- Mo2Te2SeS, atomically thin sheet: WC (remark: doubtful: it includes the strain energy of another functional's geometry) energy of mixing from Mo2SeS3 and Mo2Te3Se as such sheets 0.079 meV/atom
- Fe5AgGe2 [No. 160], close pair: r²SCAN (remark: doubtful) interaction energy of the pair (negative for attraction) 0.359 eV